First-principles data

Calculations on the Ti$_{2}$TaAl$_{9}$(100) surface (space group C2/m) (film 20.5 angstroms in thickness) with r2SCAN+SOC (remark: doubtful: it includes the strain energy of another functional's geometry) yield a surface energy σ of 1.67 J/m².